When the etch step (*Ge)2(*GeH)SiH + H2O2(g) → (*Ge)2SiH(OH) + *GeH(OH) (H2O2 breaking the Si-Ge dimer bond) on Si0.5Ge0.5(100)-(2×1), with one H on each dimer atom (at a site where one Si atom starts bonded to H at 1.49, Ge at 2.38, Ge at 2.39, Ge at 2.44 Å, 1.22 nm² cell) is calculated with ωB97M-V//r2SCAN+rVV10 (remark: not checked against measurements; one random arrangement of the alloy), the ΔE_rxn (separated reactants → product) is -4.69 eV.

When an O atom (in a molecule with no bond to the surface; bonded to C; accepting 2 H bonds from O) of intact adsorbed tBuCOOH on amorphous SiO₂ bearing 4.1 OH groups per square nanometer (surface coverage 0.69 nm⁻²) is calculated with PBEsol ΔSCF on r2SCAN+rVV10 geometries (remark: not checked against measurements; one small patch, and a learned potential made the glass; the surface is metastable, as it has a lower form), the core-level O 1s binding-energy shift (relative to O bonded to C in gaseous tBuCOOH) is 0.23 eV.

We ran RPBE + Boltzmann transport with electron-phonon scattering on rock-salt YP [Fm-3m] (remark: the same calculation in r2SCAN missed its lab check) and found that its phonon contribution to the electrical resistivity at 295 K is 30.9 micro-ohm cm and its electron mean free path at 295 K, ρλ/ρ_ph is 25.1 nm.

We ran r2SCAN+rVV10 on F-covered RuAl(110) at a coverage of 4.0 F atoms/nm², starting from the clean surface (1.00 nm² supercell) (remark: a rebuilt layer, which a real surface needn't reach; r2SCAN+rVV10's magnetism here may be an artefact; this method missed its lab check on level shifts) and found that its work function is 5.16 eV and its change in work function from the unmodified surface is 0.33 eV.

When the reaction Hf* + 4 Cl* + NH3(g) → Hf vacancy + HfCl4(NH3)(g) at a top Hf atom (originally bonded to 4 O and 3 Cl) on chlorinated m-HfO₂(-111) with 9.2 Cl/nm² (1.31 nm² supercell) is calculated with rev-vdW-DF2//r2SCAN+rVV10 (remark: not checked against measurements; includes the strain of a crowded layer; may include a rearrangement of the surface), the total reaction energy per atom removed is -0.15 eV.

When amorphous In-Ga-Zn oxide (In:Ga:Zn = 1:3:2) is calculated with DFT (r2SCAN) (remark: a learned potential made the glass), the high-frequency relative permittivity (ε_∞) is 3.79 and the density is 5.48 g/cm³.

We ran PBE0-D3(BJ)//ωB97X-D3(BJ) on the gas-phase dissociative ionization e⁻ + RhH(CO)3 → Rh(CO)3⁺ + H + 2 e⁻ (remark: not checked against measurements) and found that its 0 K thermochemical limit for the reaction is 10.43 eV.

We ran optB88-vdW//rev-vdW-DF2 on a (310) slab of CoSi [No. 198] (outer planes as cut: Si/Si/Co/Si at depths of 0.0/0.2/0.3/0.6 Å) (remark: not checked against measurements) and found that its WF is 5.0 eV. In the lab, CoSi (P213) shows a work function of 4.87 eV (polycrystal).

We ran DFT (r2SCAN) on a Si dangling bond (backed by two Si and one O) with added F near the interface of La-doped HfO2/SiO2 on Si(001) (0.4 Å into the silicon from its lower (001) interface with SiO₂ (interface 4)) (remark: one site in one model; the site was built around H, so may be tight; a lower structure may be missing; not checked against measurements) and found that its energy gained on binding F from an interstitial site 6.6 Å deep in the Si (positive if bound), with E_F at the Si valence-band maximum is 3.11 eV, its E_bind w.r.t. interstitial F lying 6.6 Å into the Si (mid-gap Fermi energy in Si, positive for exothermic binding) is 3.49 eV and its energy released on capture of an interstitial F atom from 6.6 Å inside the Si (E_C − E_F = 0 in Si) is 3.56 eV.

We ran optB88-vdW//rev-vdW-DF2 on the reaction CH3C(O)CHCCH* → CH3CCHCCH* + O* on Al/Ir-terminated IrAl(110) (remark: the same calculation in rev-vdW-DF2 missed its lab check) and found that its forward barrier E_a,fwd, referenced to the adsorbed reactant is 1.06 eV.

We ran optB88-vdW//rev-vdW-DF2 on the dissociation of adsorbed C₂H₅ into adsorbed C₂H₄ and H on Mo/N-terminated β-Mo₂N(001) (remark: not checked against measurements) and found that its ΔE_rxn (species adsorbed separately) is -0.22 eV.

When the reaction C4H10O3P* + H2O → BuPO3H2 + OH* at a full inhibitor layer of butylphosphonic acid (bound by BuPO3H2 → PC4H10O3* + ½ H2; 5.9 per nm²) on clean Mo(110) surface (1.54 nm² surface unit cell, gas-phase pressure of 10 Pa) is calculated with transition-state theory on optB88-vdW//r2SCAN+rVV10 (remark: r2SCAN+rVV10 missed its lab check on layers' densities and losses; a higher saddle may lie on the way; includes a rearrangement of the surface; other bonds change too), the Arrhenius activation energy E_a with the adsorbed state as initial state, T = 250 °C is 0.75 eV and the log10 of the surface reaction rate constant relative to the adsorbed state, k in s⁻¹, T = 250 °C is 2.3.